First-principles data

The reaction SiH2(g) → SiH2* (addition to dangling bonds; the Si atom bridges the two sites) at two neighbouring atoms of a step's edge (bare Si and bare Si) on otherwise H-covered Si(001)-2×1 with unrebonded SB steps (4.73 nm² cell) was studied in r2SCAN+rVV10 (remark: this method missed its lab check on barriers; a barrierless path may exist; a spin crossing wasn't calculated), where its backward reaction barrier equals 1.32 eV.
The reaction O-SiMe2(NMe2)* + MeOH → O-SiMe2(OMe)* + HNMe2 (co-reactant's ligand exchange; following O-H* + SiMe2(NMe2)2 → O-SiMe2(NMe2)* + HNMe2; the grafted Si is bonded to one O of the surface) on α-cristobalite SiO2(101) with single silanols (one OH per surface Si) at 4.9 per nm² (1.63 nm² simulation cell) was studied in HSE06-D3(BJ)//r2SCAN+rVV10 (remark: r2SCAN+rVV10 missed its lab check on barriers; a higher saddle may lie on the way; the by-product is still bonded), where its E_b,rev referenced to the adsorbed products equals 0.15 eV.